Computed values

According to r2SCAN, ruthenium diffusing through bulk rhodium (remark: this method missed its lab check; not relaxed in its magnetic state) has an energy of the Ru–vacancy complex on Rh sites above the most stable Ru configuration there of 1.79 eV.